GaPd5Pt6 (space group Immm), (001)-oriented surface, 17.5 Å film
functional: mBEEF
theoretical E_g: 0.00 eV